wurtzite gallium nitride (space group P63mc), iridium-for-gallium substitution, charge -1, spin 3/2, about C3v symmetry, nucleus: Ga with 4 N at 1.95 Å, 5.25 Å from the atom with the most spin
functional: HSE06
⁶⁹Ga quadrupolar coupling constant C_Q: -0.74 MHz
atomic spin population (Voronoi partitioning): 0.003 electrons
s-orbital spin population in the atom's PAW sphere: 0.001 electrons
spin-up minus spin-down p occupation in the atom's PAW sphere: 0.002 electrons

beta-gallium oxide, defect pair of a zinc-for-gallium substitution and a fluorine-for-oxygen substitution, charge +1, spin 1/2, on the Ga site with 4 O at a mean 1.84 Å and the O site with 3 Ga at a mean 1.91 Å, about C1 symmetry, nucleus: Ga with 4 O at 1.82 to 1.90 Å, 1.9 Å from the atom with the most spin
functional: DD-PBE0 on HSE06 geometries
⁶⁹Ga quadrupolar coupling constant C_Q: 30.6 MHz
atomic spin population (Voronoi partitioning): -0.005 electrons